First-principles data

monoclinic Cl$_{6}$MnNi$_{2}$ (C2/m); r2SCAN+U+rVV10; electron effective mass: 6.50 m_0
tetragonal AlBaBi$_{2}$Li (I$\bar{4}$m2); r2SCAN+rVV10; electron effective mass: 0.31 m_0
triclinic C$_{3}$H$_{19}$NNa$_{2}$O$_{12}$P$_{2}$ (P$\bar{1}$); r2SCAN+rVV10; electron effective mass: 0.98 m_0
triclinic InSe$_{4}$Sr$_{2}$ (P$\bar{1}$); r2SCAN+rVV10; electron effective mass: 0.64 m_0